Calculated properties

Task: estimate the ωB97M-V//r²SCAN+rVV10 result for the reaction Al(THF)* + THF(g) → Al(THF)2* at the added Al atom (originally bonded to 5 F) on α-AlF₃(011̄2) decorated with a single added AlF₃ unit (1.92 nm² slab cell) (remark: not checked against measurements; a state may be metastable).
Answer: energy change on ligand uptake -1.63 eV

Q: What does HSE06-D3(BJ)//r²SCAN+rVV10 give for the reaction Hf(CH3COO)2* + F* + CH3COOH(g) → Hf(CH3COO)3* + HF(g) at a top Hf atom (originally bonded to 6 F; already out on the surface, 6.3 Å from its lattice site) on fluorinated monoclinic HfO2(-111), with 18.3 F per nm² (in a rebuilt form of the surface, 1.31 nm² cell) (remark: not checked against measurements; includes a rearrangement of the surface; the last uptake includes an O atom's return to its site; the surface has many rebuilt forms, and lower ones may exist; the surface is metastable, as it has a lower form)?
A: The energy change on ligand uptake is -0.45 eV.

Q: What does HSE06-D3(BJ)//r²SCAN+rVV10 give for the reaction Ga(NMe2)2* + F* + Ga(NMe2)3(g) → Ga(NMe2)3* + GaF(NMe2)2(g) at a top Ga atom (originally bonded to 6 F) on GaF3(01-12) at its sixfold site (2.01 nm² cell) (remark: not checked against measurements; a state may be metastable)?
A: The energy change on ligand uptake is -0.70 eV.

Q: What does HSE06-D3(BJ)//r²SCAN+rVV10 give for the reaction HfH2* + F* + H2(g) → HfH3* + HF(g) at the added Hf atom (originally bonded to 6 F) on (100) HfF₄ with one additional HfF₄ unit (1.52 nm² slab cell) (remark: not checked against measurements)?
A: The energy change on ligand uptake is 1.79 eV.

Task: estimate the rev-vdW-DF2//r²SCAN+rVV10 result for the reaction Fe(acac)* + F* + Hacac(g) → Fe(acac)2* + HF(g) at a top Fe atom (originally bonded to 5 F) on five-coordinate site of FeF₃(011̄2) (1.33 nm² slab cell) (remark: not checked against measurements; a state may be metastable; crowded by its periodic images).
Answer: energy change on ligand uptake 0.53 eV

Q: What does HSE06-D3(BJ)//r²SCAN+rVV10 give for the reaction CdCl* + F* + HCl(g) → CdCl2* + HF(g) at a top Cd atom (originally bonded to 7 F) on (111) CdF₂ (1.50 nm² slab cell) (remark: not checked against measurements)?
A: The energy change on ligand uptake is -0.86 eV.

Task: estimate the rev-vdW-DF2//r²SCAN+rVV10 result for the reaction Zn* + F* + HBr(g) → ZnBr* + HF(g) at the added Zn atom (originally bonded to 5 F) on (110) ZnF₂ with one additional ZnF₂ unit (1.65 nm² slab cell) (remark: not checked against measurements).
Answer: energy change on ligand uptake -0.59 eV

Task: estimate the HSE06-D3(BJ)//r²SCAN+rVV10 result for the reaction Hf* + F* + Ga(NMe2)3(g) → Hf(NMe2)* + GaF(NMe2)2(g) at a top Hf atom (originally bonded to 6 F) on amorphous HfOF₂ (1.39 nm² slab cell) (remark: not checked against measurements; one site of one small amorphous model).
Answer: energy change on ligand uptake 0.06 eV

Q: What does RPBE//r²SCAN+rVV10 give for the reaction Ti* + Htfac(g) → Ti(tfac)* + H* (on O) (tfac = trifluoroacetylacetonate) at a top Ti atom (originally bonded to 5 O) on bare anatase TiO₂(101) surface (1.55 nm² slab cell) (remark: not checked against measurements)?
A: The energy change on ligand uptake is 0.30 eV.

Q: What does rev-vdW-DF2//r²SCAN+rVV10 give for the reaction Sn(NH3)* + NH3(g) → Sn(NH3)2* at a top Sn atom (originally bonded to 6 F) on (001) SnF₄ (1.65 nm² slab cell) (remark: not checked against measurements)?
A: The energy change on ligand uptake is -1.07 eV.

Q: What does rev-vdW-DF2//r²SCAN+rVV10 give for the reaction Hf* + F* + H2(g) → HfH* + HF(g) at a top Hf atom (originally bonded to 6 F) on (1̄11) HfF₄ (1.78 nm² slab cell) (remark: not checked against measurements)?
A: The energy change on ligand uptake is 1.94 eV.

Task: estimate the HSE06-D3(BJ)//r²SCAN+rVV10 result for the reaction La* + PEt3(g) → La(PEt3)* at a top La atom (originally bonded to 9 F) on (0001) LaF₃ (1.33 nm² slab cell) (remark: not checked against measurements).
Answer: energy change on ligand uptake -1.27 eV

Q: What does rev-vdW-DF2//r²SCAN+rVV10 give for the reaction Co(NH3)* + NH3(g) → Co(NH3)2* at the added Co atom (originally bonded to 4 Cl) on (101̄4) CoCl₂ with one additional CoCl₂ unit (1.49 nm² slab cell) (remark: not checked against measurements; its electronic state is in doubt)?
A: The energy change on ligand uptake is -0.85 eV.

Task: estimate the ωB97M-V//r²SCAN+rVV10 result for the reaction ScBr2* + F* + SiBr4(g) → ScBr3* + SiFBr3(g) at a top Sc atom (originally bonded to 6 F) on ScF3(100) at its sixfold site (1.62 nm² cell) (remark: not checked against measurements; a state may be metastable).
Answer: energy change on ligand uptake 0.13 eV

Q: What does ωB97M-V//r²SCAN+rVV10 give for the reaction In* + N2H4(g) → In(N2H4)* at a top In atom (originally bonded to 6 F) on InF3(01-12) (1.17 nm² cell) (remark: not checked against measurements)?
A: The energy change on ligand uptake is -1.41 eV.

Task: estimate the RPBE//r²SCAN+rVV10 result for the reaction AlCl3* + CH3CN(g) → AlCl3(CH3CN)* at a top Al atom (originally bonded to 3 O) on pristine α-Al₂O₃(0001) (1.37 nm² slab cell) (remark: not checked against measurements; a state may be metastable).
Answer: energy change on ligand uptake 1.93 eV

Q: What does rev-vdW-DF2//r²SCAN+rVV10 give for the reaction Co(hfac)* + Hhfac(g) → Co(hfac)2* + 0.5 H2(g) at the added Co atom (originally bonded to 3 Co) on (0001) surface of cobalt with one adatom (1.31 nm² slab cell) (remark: not checked against measurements; a state may be metastable; crowded by its periodic images)?
A: The energy change on ligand uptake is -2.00 eV.

Q: What does rev-vdW-DF2//r²SCAN+rVV10 give for the reaction Zr* + F* + HCOOH(g) → Zr(HCOO)* + HF(g) at the added Zr atom (originally bonded to 6 F) on β-ZrF4(100) with one added ZrF4 unit (1.54 nm² cell) (remark: not checked against measurements)?
A: The energy change on ligand uptake is -0.25 eV.

Q: What does RPBE//r²SCAN+rVV10 give for the reaction Mn* + Cl* + H2(g) → MnH* + HCl(g) at a top Mn atom (originally bonded to 5 Cl) on (101̄4) MnCl₂ (1.58 nm² slab cell) (remark: not checked against measurements)?
A: The energy change on ligand uptake is 1.55 eV.

Q: What does ωB97M-V//r²SCAN+rVV10 give for the reaction Ga(HCOO)* + Cl* + HCOOH(g) → Ga(HCOO)2* + HCl(g) at a top Ga atom (originally bonded to 3 N and 2 Cl) on GaN(0001) with Cl:Ga(top) = 3:4 (1.05 nm² slab cell) (remark: not checked against measurements; a state may be metastable; the polar slab has an unscreened field)?
A: The energy change on ligand uptake is 3.30 eV.

Task: estimate the RPBE//r²SCAN+rVV10 result for the reaction Sr(CO)* + CO(g) → Sr(CO)2* at a top Sr atom (originally bonded to 7 F) on (111) SrF₂ (1.29 nm² slab cell) (remark: not checked against measurements; a state may be metastable).
Answer: energy change on ligand uptake 1.62 eV

Q: What does HSE06-D3(BJ)//r²SCAN+rVV10 give for the reaction La(OCH3)2* + Cl* + CH3OH(g) → La(OCH3)3* + HCl(g) at a top La atom (originally bonded to 8 Cl) on (101̄0) LaCl₃ (1.96 nm² slab cell) (remark: not checked against measurements; a state may be metastable)?
A: The energy change on ligand uptake is 0.77 eV.

Task: estimate the RPBE//r²SCAN+rVV10 result for the reaction Sn(acnac)2* + Hacnac(g) → Sn(acnac)3* + H* (on O) (acnac = 4-iminopent-2-en-2-olate) at a top Sn atom (originally bonded to 5 O) on uncovered (110) surface of SnO₂ in the rutile structure (1.29 nm² slab cell) (remark: not checked against measurements; a state may be metastable; crowded by its periodic images; sensitive to the slab's thickness).
Answer: energy change on ligand uptake 0.07 eV

Q: What does ωB97M-V//r²SCAN+rVV10 give for the reaction Al(OCH3)* + F* + Si(CH3)3(OCH3)(g) → Al(OCH3)2* + SiF(CH3)3(g) at a top Al atom (originally bonded to 3 N and 3 F) on AlN(0001) with F:Al(top) = 3:4 (1.33 nm² slab cell) (remark: not checked against measurements; a state may be metastable; the polar slab has an unscreened field)?
A: The energy change on ligand uptake is -0.65 eV.